B1 yttrium nitride, free holes by HSE06 with spin–orbit coupling → thermoelectric power at 900 K and a carrier density of 1e+18 cm⁻³ 637 μV/K, thermoelectric power at 900 K and a carrier density of 1e+19 cm⁻³ 480 μV/K, thermoelectric power at 900 K and a carrier density of 1e+20 cm⁻³ 288 μV/K, thermoelectric power at 900 K and a carrier density of 1e+21 cm⁻³ 135 μV/K
C6H6AgClN4O4 [P-1], free holes by HSE06 with spin–orbit coupling → thermoelectric power at 900 K and a carrier density of 1e+18 cm⁻³ 781 μV/K, thermoelectric power at 900 K and a carrier density of 1e+19 cm⁻³ 582 μV/K, thermoelectric power at 900 K and a carrier density of 1e+20 cm⁻³ 384 μV/K, thermoelectric power at 900 K and a carrier density of 1e+21 cm⁻³ 182 μV/K
RbYSeO3Cl2 [P-1], n-type carriers by r²SCAN with spin–orbit coupling (remark: The electrons are so heavy that they may hop rather than move in bands, which the calculation assumes) → thermoelectric power at 900 K and a carrier density of 1e+18 cm⁻³ -810 μV/K, thermoelectric power at 900 K and a carrier density of 1e+19 cm⁻³ -612 μV/K, thermoelectric power at 900 K and a carrier density of 1e+20 cm⁻³ -413 μV/K, thermoelectric power at 900 K and a carrier density of 1e+21 cm⁻³ -209 μV/K
SmLiGe [P-62m], free holes by r²SCAN with spin–orbit coupling (remark: The undoped crystal's own electrons and holes change the coefficient by 10 μV/K or more up to 10²⁰ per cm³ at 300 K, up to 10²⁰ at 600 K and up to 10²¹ at 900 K, and the second set's often at heavier doping and lower temperature too. Those values, of which some even have their sign reversed, hang on the overlap, and on giving electrons and holes the same relaxation time. r2SCAN can close a real gap. In the DFT code and without spin-orbit coupling, HSE06 gives these bands no gap) → thermoelectric power at 900 K and a carrier density of 1e+18 cm⁻³ -33 μV/K, thermoelectric power at 900 K and a carrier density of 1e+19 cm⁻³ -30 μV/K, thermoelectric power at 900 K and a carrier density of 1e+20 cm⁻³ 7 μV/K, thermoelectric power at 900 K and a carrier density of 1e+21 cm⁻³ 117 μV/K
Ga5O8H [P6_3mc], n-type carriers by HSE06 with spin–orbit coupling → thermoelectric power at 900 K and a carrier density of 1e+18 cm⁻³ -474 μV/K, thermoelectric power at 900 K and a carrier density of 1e+19 cm⁻³ -279 μV/K, thermoelectric power at 900 K and a carrier density of 1e+20 cm⁻³ -111 μV/K
ordered MoSe1.5S0.5 [P-6m2], n-type carriers by r²SCAN with spin–orbit coupling (remark: The undoped crystal's own electrons and holes change the coefficient by 10 μV/K or more up to 10¹⁸ per cm³ at 600 K and up to 10¹⁹ at 900 K, and the second set's often at heavier doping and lower temperature too. Those values hang on the gap, and on giving electrons and holes the same relaxation time. r2SCAN usually makes a gap too narrow) → thermoelectric power at 900 K and a carrier density of 1e+18 cm⁻³ -61 μV/K, thermoelectric power at 900 K and a carrier density of 1e+19 cm⁻³ -192 μV/K, thermoelectric power at 900 K and a carrier density of 1e+20 cm⁻³ -173 μV/K, thermoelectric power at 900 K and a carrier density of 1e+21 cm⁻³ -36 μV/K
RbBe2F5 [C2], holes by HSE06 with spin–orbit coupling (remark: The holes are so heavy that they may hop rather than move in bands, which the calculation assumes) → thermoelectric power at 900 K and a carrier density of 1e+18 cm⁻³ 915 μV/K, thermoelectric power at 900 K and a carrier density of 1e+19 cm⁻³ 717 μV/K, thermoelectric power at 900 K and a carrier density of 1e+20 cm⁻³ 518 μV/K, thermoelectric power at 900 K and a carrier density of 1e+21 cm⁻³ 320 μV/K
SrLaAgSeS2 [Cmcm], holes by HSE06 with spin–orbit coupling → thermoelectric power at 900 K and a carrier density of 1e+18 cm⁻³ 716 μV/K, thermoelectric power at 900 K and a carrier density of 1e+19 cm⁻³ 518 μV/K, thermoelectric power at 900 K and a carrier density of 1e+20 cm⁻³ 323 μV/K, thermoelectric power at 900 K and a carrier density of 1e+21 cm⁻³ 147 μV/K
GaAgLa2S5 [Cmc2_1], n-type carriers by r²SCAN with spin–orbit coupling → thermoelectric power at 900 K and a carrier density of 1e+18 cm⁻³ -638 μV/K, thermoelectric power at 900 K and a carrier density of 1e+19 cm⁻³ -440 μV/K, thermoelectric power at 900 K and a carrier density of 1e+20 cm⁻³ -243 μV/K, thermoelectric power at 900 K and a carrier density of 1e+21 cm⁻³ -75 μV/K
GeSiO4 [I-4], holes by HSE06 with spin–orbit coupling (remark: The holes are so heavy that they may hop rather than move in bands, which the calculation assumes) → thermoelectric power at 900 K and a carrier density of 1e+18 cm⁻³ 938 μV/K, thermoelectric power at 900 K and a carrier density of 1e+19 cm⁻³ 740 μV/K, thermoelectric power at 900 K and a carrier density of 1e+20 cm⁻³ 542 μV/K, thermoelectric power at 900 K and a carrier density of 1e+21 cm⁻³ 343 μV/K
VCuRb2S4 [Fddd], n-type carriers by r²SCAN with spin–orbit coupling (remark: The undoped crystal's own electrons and holes change the coefficient by 10 μV/K or more up to 10¹⁸ per cm³ at 900 K, and the second set's often at heavier doping and lower temperature too. Those values hang on the gap, and on giving electrons and holes the same relaxation time. r2SCAN usually makes a gap too narrow. HSE06 gives these bands a gap of 2.32 eV) → thermoelectric power at 900 K and a carrier density of 1e+18 cm⁻³ -731 μV/K, thermoelectric power at 900 K and a carrier density of 1e+19 cm⁻³ -593 μV/K, thermoelectric power at 900 K and a carrier density of 1e+20 cm⁻³ -395 μV/K, thermoelectric power at 900 K and a carrier density of 1e+21 cm⁻³ -198 μV/K
W2CuYBa4O12 [P4/mmm], free holes by HSE06 with spin–orbit coupling → thermoelectric power at 900 K and a carrier density of 1e+18 cm⁻³ 753 μV/K, thermoelectric power at 900 K and a carrier density of 1e+19 cm⁻³ 578 μV/K, thermoelectric power at 900 K and a carrier density of 1e+20 cm⁻³ 380 μV/K, thermoelectric power at 900 K and a carrier density of 1e+21 cm⁻³ 182 μV/K
NbGaBaO5 [C2/c], n-type carriers by HSE06 with spin–orbit coupling → thermoelectric power at 900 K and a carrier density of 1e+18 cm⁻³ -756 μV/K, thermoelectric power at 900 K and a carrier density of 1e+19 cm⁻³ -558 μV/K, thermoelectric power at 900 K and a carrier density of 1e+20 cm⁻³ -362 μV/K, thermoelectric power at 900 K and a carrier density of 1e+21 cm⁻³ -178 μV/K
Ba3Te2O9 [P63/mmc], electrons by HSE06 with spin–orbit coupling → thermoelectric power at 900 K and a carrier density of 1e+18 cm⁻³ -534 μV/K, thermoelectric power at 900 K and a carrier density of 1e+19 cm⁻³ -338 μV/K, thermoelectric power at 900 K and a carrier density of 1e+20 cm⁻³ -155 μV/K
LiH3As2O7 [C2/m], n-type carriers by r²SCAN with spin–orbit coupling → thermoelectric power at 900 K and a carrier density of 1e+18 cm⁻³ -561 μV/K, thermoelectric power at 900 K and a carrier density of 1e+19 cm⁻³ -364 μV/K, thermoelectric power at 900 K and a carrier density of 1e+20 cm⁻³ -179 μV/K
HgZn3S4 [Pmn21], electrons by HSE06 with spin–orbit coupling → thermoelectric power at 900 K and a carrier density of 1e+18 cm⁻³ -428 μV/K, thermoelectric power at 900 K and a carrier density of 1e+19 cm⁻³ -236 μV/K, thermoelectric power at 900 K and a carrier density of 1e+20 cm⁻³ -86 μV/K
Rb2P2S6 [Immm], free holes by r²SCAN with spin–orbit coupling → thermoelectric power at 900 K and a carrier density of 1e+18 cm⁻³ 735 μV/K, thermoelectric power at 900 K and a carrier density of 1e+19 cm⁻³ 536 μV/K, thermoelectric power at 900 K and a carrier density of 1e+20 cm⁻³ 339 μV/K, thermoelectric power at 900 K and a carrier density of 1e+21 cm⁻³ 149 μV/K
Ge(PO4)F [Pnma], holes by HSE06 with spin–orbit coupling → thermoelectric power at 900 K and a carrier density of 1e+18 cm⁻³ 818 μV/K, thermoelectric power at 900 K and a carrier density of 1e+19 cm⁻³ 619 μV/K, thermoelectric power at 900 K and a carrier density of 1e+20 cm⁻³ 420 μV/K, thermoelectric power at 900 K and a carrier density of 1e+21 cm⁻³ 220 μV/K
C20H12FeN8Pd [P-1], n-type carriers by HSE06 with spin–orbit coupling (remark: The electrons are so heavy that they may hop rather than move in bands, which the calculation assumes) → thermoelectric power at 900 K and a carrier density of 1e+18 cm⁻³ -741 μV/K, thermoelectric power at 900 K and a carrier density of 1e+19 cm⁻³ -543 μV/K, thermoelectric power at 900 K and a carrier density of 1e+20 cm⁻³ -343 μV/K, thermoelectric power at 900 K and a carrier density of 1e+21 cm⁻³ -131 μV/K
UCdPb2O6 [P2_1/c], free holes by r²SCAN with spin–orbit coupling → thermoelectric power at 900 K and a carrier density of 1e+18 cm⁻³ 765 μV/K, thermoelectric power at 900 K and a carrier density of 1e+19 cm⁻³ 567 μV/K, thermoelectric power at 900 K and a carrier density of 1e+20 cm⁻³ 370 μV/K, thermoelectric power at 900 K and a carrier density of 1e+21 cm⁻³ 177 μV/K
cubic sodium thioantimonate, n-type carriers by HSE06 with spin–orbit coupling → thermoelectric power at 900 K and a carrier density of 1e+18 cm⁻³ -686 μV/K, thermoelectric power at 900 K and a carrier density of 1e+19 cm⁻³ -488 μV/K, thermoelectric power at 900 K and a carrier density of 1e+20 cm⁻³ -296 μV/K, thermoelectric power at 900 K and a carrier density of 1e+21 cm⁻³ -129 μV/K
In3ZnAsSe4 [P1], n-type carriers by r²SCAN with spin–orbit coupling → thermoelectric power at 900 K and a carrier density of 1e+18 cm⁻³ -379 μV/K, thermoelectric power at 900 K and a carrier density of 1e+19 cm⁻³ -194 μV/K, thermoelectric power at 900 K and a carrier density of 1e+20 cm⁻³ -70 μV/K
calcium stannate [Cmcm], n-type carriers by r²SCAN with spin–orbit coupling → thermoelectric power at 900 K and a carrier density of 1e+18 cm⁻³ -505 μV/K, thermoelectric power at 900 K and a carrier density of 1e+19 cm⁻³ -309 μV/K, thermoelectric power at 900 K and a carrier density of 1e+20 cm⁻³ -134 μV/K
Nb3Sc11O24 [P1], n-type carriers by HSE06 with spin–orbit coupling (remark: The electrons are so heavy that they may hop rather than move in bands, which the calculation assumes) → thermoelectric power at 900 K and a carrier density of 1e+18 cm⁻³ -778 μV/K, thermoelectric power at 900 K and a carrier density of 1e+19 cm⁻³ -580 μV/K, thermoelectric power at 900 K and a carrier density of 1e+20 cm⁻³ -381 μV/K, thermoelectric power at 900 K and a carrier density of 1e+21 cm⁻³ -178 μV/K
BiLaO3 [R-3], n-type carriers by r²SCAN with spin–orbit coupling → thermoelectric power at 900 K and a carrier density of 1e+18 cm⁻³ -706 μV/K, thermoelectric power at 900 K and a carrier density of 1e+19 cm⁻³ -508 μV/K, thermoelectric power at 900 K and a carrier density of 1e+20 cm⁻³ -315 μV/K, thermoelectric power at 900 K and a carrier density of 1e+21 cm⁻³ -152 μV/K
KP [P212121], holes by r²SCAN with spin–orbit coupling → thermoelectric power at 900 K and a carrier density of 1e+18 cm⁻³ 741 μV/K, thermoelectric power at 900 K and a carrier density of 1e+19 cm⁻³ 548 μV/K, thermoelectric power at 900 K and a carrier density of 1e+20 cm⁻³ 353 μV/K, thermoelectric power at 900 K and a carrier density of 1e+21 cm⁻³ 180 μV/K
LiUO2(AsO4)·4H2O [P4/n], free holes by HSE06 with spin–orbit coupling (remark: The holes are so heavy that they may hop rather than move in bands, which the calculation assumes) → thermoelectric power at 900 K and a carrier density of 1e+18 cm⁻³ 800 μV/K, thermoelectric power at 900 K and a carrier density of 1e+19 cm⁻³ 602 μV/K, thermoelectric power at 900 K and a carrier density of 1e+20 cm⁻³ 404 μV/K, thermoelectric power at 900 K and a carrier density of 1e+21 cm⁻³ 203 μV/K
Pb3Zr2TiO9 [Cm], holes by HSE06 with spin–orbit coupling → thermoelectric power at 900 K and a carrier density of 1e+18 cm⁻³ 669 μV/K, thermoelectric power at 900 K and a carrier density of 1e+19 cm⁻³ 472 μV/K, thermoelectric power at 900 K and a carrier density of 1e+20 cm⁻³ 283 μV/K, thermoelectric power at 900 K and a carrier density of 1e+21 cm⁻³ 124 μV/K
Hg2MgTe3 [Cc], n-type carriers by HSE06 with spin–orbit coupling → thermoelectric power at 900 K and a carrier density of 1e+18 cm⁻³ -321 μV/K, thermoelectric power at 900 K and a carrier density of 1e+19 cm⁻³ -153 μV/K
2H-tungsten ditelluride, n-type carriers by r²SCAN with spin–orbit coupling (remark: The undoped crystal's own electrons and holes change the coefficient by 10 μV/K or more up to 10¹⁹ per cm³ at 900 K, and the second set's often at heavier doping and lower temperature too. Those values hang on the gap, and on giving electrons and holes the same relaxation time. r2SCAN usually makes a gap too narrow. HSE06 gives these bands a gap of 0.98 eV) → thermoelectric power at 900 K and a carrier density of 1e+18 cm⁻³ -261 μV/K, thermoelectric power at 900 K and a carrier density of 1e+19 cm⁻³ -501 μV/K, thermoelectric power at 900 K and a carrier density of 1e+20 cm⁻³ -334 μV/K, thermoelectric power at 900 K and a carrier density of 1e+21 cm⁻³ -145 μV/K
TiGeTe6 [C2/m], free holes by HSE06 with spin–orbit coupling → thermoelectric power at 900 K and a carrier density of 1e+18 cm⁻³ 27 μV/K, thermoelectric power at 900 K and a carrier density of 1e+19 cm⁻³ 204 μV/K, thermoelectric power at 900 K and a carrier density of 1e+20 cm⁻³ 220 μV/K, thermoelectric power at 900 K and a carrier density of 1e+21 cm⁻³ 44 μV/K
Ta12WO33 [C2], electrons by r²SCAN with spin–orbit coupling → thermoelectric power at 900 K and a carrier density of 1e+18 cm⁻³ -623 μV/K, thermoelectric power at 900 K and a carrier density of 1e+19 cm⁻³ -425 μV/K, thermoelectric power at 900 K and a carrier density of 1e+20 cm⁻³ -232 μV/K, thermoelectric power at 900 K and a carrier density of 1e+21 cm⁻³ -82 μV/K